First-principles data

* orthorhombic La$_{2}$AuPb$_{3}$Si$_{3}$ (Amm2, No. 38), P = 1 GPa: GGA-PBE electronic DOS in a window of about ±0.2 eV centered on the Fermi energy 0.574 states/eV per atom
* tetragonal La$_{2}$CrO$_{4}$ (I4/mmm, No. 139): GGA-PBE electronic DOS in a window of about ±0.2 eV centered on the Fermi energy 0.395 states/eV per atom, largest local spin magnetic moment μ$_{spin}$ 2.296 μ_B